Within r²SCAN, an N vacancy near the interface of SiO2 on the polar faces of GaN (3.9 Å into the GaN from interface 1, the Ga face, (0001), of GaN against SiO2, at a site bonded to 4 Ga) (remark: one site in one model; one charge is only metastable; the same calculation in HSE06 missed its lab check) is found to have a +2/+1 CTL relative to the GaN VBM of -0.04 eV and a 0/-1 CTL relative to the GaN VBM of 2.37 eV.
Within HSE06, a near-interface interstitial H atom in the Al2O3-on-GaN(0001) stack (5.1 Å into the amorphous Al2O3 from interface 1, the Ga face, (0001), of GaN against Al2O3, bonded to 1 O at charge +1, bonded to 1 Al at charge -1) (remark: one site in one model; a metastable level; the H stays a proton, with its electrons on the stack's own atoms; this method missed its lab check) is found to have a 0/-1 CTL relative to the GaN VBM of 1.24 eV, a conduction band minimum of GaN minus the (0/-1) charge transition level of 1.97 eV, a thermodynamic charge-state transition energy (0/-1) measured from the valence band top of amorphous Al2O3 of 2.20 eV and a separation between the amorphous Al2O3 conduction-band edge and the 0/-1 trap level, E_C − E_t of 3.24 eV.